First-principles data

1. bilayer of GaSe-type Ga2SSe (S-Ga-Ga-Se from the bottom) on PtSe2 in AbC AccA stacking, bottom-up stacking notation, uppercase anions, strained into a commensurate 1×1 cell: HSE06-D3(BJ) on r²SCAN+rVV10 geometries (remark: not checked against measurements) out-of-plane potential difference (top minus bottom, in vacuum) 329.2 mV